formula; space group; case; theory; DOS within ~0.2 eV of EF [states/eV per atom]
PtNiCu₂Al₆; P3m1, No. 156; +1% biaxial strain parallel to (0001), zero out-of-plane strain; TM; 0.199